DFT results

At the PET-MAD-S 1.6 (machine-learned potential) level, MoZrHfN3 (space group P-6m2) (remark: without LO-TO splitting) shows a highest zone-center phonon frequency of 651 cm⁻¹.
At the LDA level, BaPbSe2 (space group P4/mmm) (remark: without LO-TO splitting) shows a highest zone-center phonon frequency of 165 cm⁻¹.
At the r²SCAN level, Ge3Sn (space group C2/m) (remark: without LO-TO splitting) shows a highest zone-center phonon frequency of 276 cm⁻¹.
According to PET-OMAD-S (machine-learned potential), Ba4Zn2SbAsBi2 (space group Cm) (remark: without LO-TO splitting) has a highest zone-center phonon frequency of 211 cm⁻¹.
At the MACE-MPA-0 (machine-learned potential) level, Ni2VSi2 (space group I4/mmm) (on the lattice of TaNi2Si2) (remark: without LO-TO splitting) shows a highest zone-center phonon frequency of 496 cm⁻¹.
At the PBEsol level, SnAlAgS4 (space group I-4) (on the lattice of AgAlSnSe4) (remark: without LO-TO splitting) shows a highest zone-center phonon frequency of 400 cm⁻¹.
According to PBEsol, Al3Ga5As8 (space group R3m) (remark: without LO-TO splitting) has a highest zone-center phonon frequency of 377 cm⁻¹.
At the HSE06 level, TiMnRhGe (space group F-43m) (+1.6% biaxial strain in the (001) plane, other dimensions held) (remark: without LO-TO splitting) shows a highest zone-center phonon frequency of 276 cm⁻¹.
According to r²SCAN, AlB3As4 (space group R3m) (at 8 GPa) (remark: without LO-TO splitting) has a highest zone-center phonon frequency of 725 cm⁻¹.
According to HISS, AlV2 (space group Cmcm) (remark: without LO-TO splitting) has a highest zone-center phonon frequency of 396 cm⁻¹.
According to r²SCAN, Sn4GeSi3 (space group R3m) (+2.25% shear strain between [1-100] and [0001]) (remark: without LO-TO splitting) has a highest zone-center phonon frequency of 450 cm⁻¹.
At the HSE06 level, Ga4NP2As (space group Pmm2) (remark: without LO-TO splitting) shows a highest zone-center phonon frequency of 479 cm⁻¹.
At the PET-OMat-S+D3(BJ) (machine-learned potential) level, MgBi2O6 (space group P42/mnm) (remark: without LO-TO splitting) shows a highest zone-center phonon frequency of 643 cm⁻¹.
According to HSE06+D3(BJ), 1T-ZrTe2 (space group P-3m1) (remark: without LO-TO splitting) has a highest zone-center phonon frequency of 242 cm⁻¹.
According to r²SCAN, AcBr2I (space group Cmcm) (remark: without LO-TO splitting) has a highest zone-center phonon frequency of 145 cm⁻¹.
According to PBEsol, WCd2MgO6 (space group R3) (at 7.5 GPa) (remark: without LO-TO splitting) has a highest zone-center phonon frequency of 837 cm⁻¹.